Computed values

La₃SnN₂ [Pmmn, No. 59] / r2SCAN+rVV10 / elastic constant C44: 19.1 GPa / elastic constant C55: 47.0 GPa / elastic constant C66: 33.3 GPa